Ba2YBiO6 in R-3 by r²SCAN -> net moment 0.0 μB per atom
LiBa2ScSi2 in P-4m2 by r2SCAN+rVV10 -> volume 28 Å³ per atom
Pt5Au in P4/mmm, (101) slab by PET-MAD (on structures that it relaxed, not DFT) -> barrier to splitting gaseous H2O by a learned potential, which relaxed the structures 0.20 eV, barrier to splitting adsorbed H2O by a learned potential, which relaxed the structures 0.81 eV
Li2ZrN2 in P-3m1 by r²SCAN -> density 4.37 g/cm³, cohesive energy 5.00 eV/atom
LAU-framework SiO2 at a temperature of 385 K and a pressure of 3 bar by PBE-D3(BJ) -> energy above the quartz form 11.5 kJ/mol per T
Li2HfBr6 in R-3 by r2SCAN+rVV10 -> energy of formation -1.7 eV per atom
wolframite-type ScNbO4 in P2/c by a learned potential, on slabs that it relaxed and DFT didn't -> mean surface energy of the equilibrium shape, from slabs that a learned potential relaxed and DFT didn't 1.35 J/m², share of the equilibrium shape on its main form of face, from slabs that a learned potential relaxed and DFT didn't 31 %, flatness of the equilibrium shape, from slabs that a learned potential relaxed and DFT didn't 1.15, elongation of the equilibrium shape, from slabs that a learned potential relaxed and DFT didn't 1.2, sphericity of the equilibrium shape, from slabs that a learned potential relaxed and DFT didn't 0.92
ZnCN2 in I-42d by r²SCAN -> density 3.35 g/cm³, energy above competing phases -131 meV/atom, cohesive energy 4.81 eV/atom
K2NaAlO3 in C2/m by r2SCAN+U, at the ground state's structure -> estimated depth of Eu²⁺'s 5d level below the conduction band 0.15 eV
K2Be3S4 in P-4m2 by r²SCAN -> net moment 0.0 μB per atom
Ni2B in I4/mcm, (112) slab, no spin by r2SCAN+rVV10 -> work function 5.0 eV
La2In in P6_3/mmc by r²SCAN -> volume 33 Å³ per atom
portlandite (Ca(OH)2) by r2SCAN+U, scaled to measurement -> energy of Mn²⁺'s emission from r2SCAN+U 1.61 eV
RhB in P-6m2, H at an interstitial site (H_i) by r²SCAN -> binding energy of one added H atom -1.21 eV, volume that one added H atom takes up 3.3 Å³, change of the cell's net moment with one H atom added 0.00 μB
Th2Os2Pb in Cmmm by r²SCAN -> energy above competing phases 56 meV/atom, states at Fermi level 0.87 per eV per atom
Ba2MnNbO6 in I4/mmm by r²SCAN -> computed least direct gap 1.10 eV
Ba2ErCu3 in P3m1 by PBEsol (remark: 4f levels left out) -> computed band gap 0.0 eV
Ba2LaN2 in R-3m by rev-vdW-DF2 -> barrier to sliding 0.08 meV/Å², barrier to sliding, at the harder gap if there are two 0.08 meV/Å²
reidite (ZrSiO4) in I4_1/a by r²SCAN -> net moment 0.0 μB per atom
K2VO2(PO4) in P2_1/c by r²SCAN -> energy of formation -2.5 eV per atom
RbPt2Ge2 in I4/mmm by r²SCAN -> volume 24 Å³ per atom
rock-salt ThC by r²SCAN -> energy of formation -0.4 eV per atom [lab value: formation enthalpy = -29.6 kcal/mol (298.15 K, combustion calorimetry)]
TlBiCl6 in C2/m by vdW-DF3-opt2 -> energy of formation -0.9 eV per atom
BiScO4 in P2/c by r2SCAN+rVV10 -> density 7.04 g/cm³, energy above competing phases 18 meV/atom, cohesive energy 5.23 eV/atom
CdSc2Se4 in Fd-3m by r2SCAN+rVV10 -> density 4.86 g/cm³, energy above competing phases -3 meV/atom, cohesive energy 4.56 eV/atom
Si: the Si(001) surface with 2 As, 1 P and 1 H added, structure e6d1b4 by PBEsol -> energy from the start 0.53 eV
CaPaRu2 in Fm-3m, (110) slab by r²SCAN -> work function 3.2 eV
LaCo2Ga8 in Pbam by r²SCAN -> density 7.60 g/cm³, energy above competing phases 14 meV/atom, cohesive energy 3.64 eV/atom, states at Fermi level 0.28 per eV per atom
LaYRu3Ir in P-3m1 by PBE -> volume 19 Å³ per atom
ZrIrPt in Pnma by r²SCAN -> net moment 0.0 μB per atom
BaYCuTe3 in Cmcm by an optimally tuned hybrid with spin-orbit coupling -> computed band gap 1.3 eV
Ag2WS4 in I-42m by HSE06 -> computed least direct gap 2.49 eV